DFT results

crystal & symmetry & method & result \\
\hline
AgSeTe & #107 & r2SCAN+rVV10 & volume 24.0 Å³/atom \\
La$_{2}$OS$_{2}$ & #14 & DFT-r2SCAN & electrons per atom (filled shells, S 3p) 4.7; band centre from the valence band top (filled shells, S 3p) -1.42 eV \\